First-principles data

According to DFT-PBEsol, Ag4BrCl3 in Pm-3m has an energy of mixing from AgBr and AgCl in the Fm-3m structure of 4.882 meV/atom.